First-principles data

Formula  Case  Functional  Remark  d_avg of the bonds involved in the stretching mode [Å]  Bond-parallel Cartesian force constant k_∥ between the two bonded atoms [eV/Å²]  Proportion of the band due to the named motion [%]
α-cristobalite SiO2(101) slab bearing 4.9 single silanols (≡Si-OH) per square nanometer of surface  band of the symmetric O-C stretch of CH bonded to two O (mixed with the bend of CH bonded to two O; one mode per cell) at the reacting site after the step O-HfCl3* + HCOOH → O-HfCl2(O2CH)* + HCl (earlier: HfCl4 binds at O-H and loses Cl as HCl), computational cell 1.6 nm² in area  r2SCAN+rVV10  the product may have lower forms  1.273  44.3  49